Computed values

According to hybrid DFT (HSE06), V_As near the Al2O3/GaAs(001) interface (Ga-terminated GaAs) (4.7 Å into the GaAs from interface 1, the upper cation-terminated (001) face of GaAs against Al2O3, at a site bonded to 4 Ga) (remark: one site in one model; a metastable level; this method missed its lab check) has an E(+1/0) − E_V, with E_V of GaAs of 0.71 eV, a trap depth below the GaAs conduction band edge, +1/0 transition of 0.54 eV, a (+1/0) charge transition level above the a-Al2O3 VBM of 3.46 eV, a CTL (+1/0) depth below the a-Al2O3 CBM of 1.98 eV, an E(0/-1) − E_V, with E_V of GaAs of 0.66 eV and a trap depth below the GaAs conduction band edge, 0/-1 transition of 0.58 eV.
At the hybrid DFT (HSE06) level, V_O near the HfO2/GaAs(001) interface (Ga-terminated GaAs) (5.7 Å into the amorphous HfO2 from interface 2, the lower cation-terminated (001) face of GaAs against HfO2, at a site bonded to 3 Hf) (remark: one site in one model; one charge is only metastable; includes a wider rearrangement of the stack; the defect moves or rebonds away from this site; not converged with the cell's size; a lower structure may be missing; this method missed its lab check) shows an E(+2/+1) − E_V, with E_V of GaAs of 2.33 eV, a trap depth below the GaAs conduction band edge, +2/+1 transition of -1.08 eV, a (+2/+1) charge transition level above the a-HfO2 VBM of 4.49 eV and a CTL (+2/+1) depth below the a-HfO2 CBM of 1.06 eV.
At the hybrid DFT (HSE06) level, an interstitial H atom near the interface of In0.5Ga0.5P strained in-plane to GaAs(001) (0.4 Å into the GaAs from interface 1, bonded to 1 P at charge +1, bonded to 1 Ga at charge -1) (remark: one site in one model; a metastable level; this method missed its lab check) shows an E(+1/0) − E_V, with E_V of GaAs of 1.19 eV, a trap depth below the GaAs conduction band edge, +1/0 transition of 0.06 eV, an E(+1/0) − E_V, with E_V of In0.5Ga0.5P of 1.55 eV and a trap depth below the In0.5Ga0.5P conduction band edge, +1/0 transition of 0.21 eV.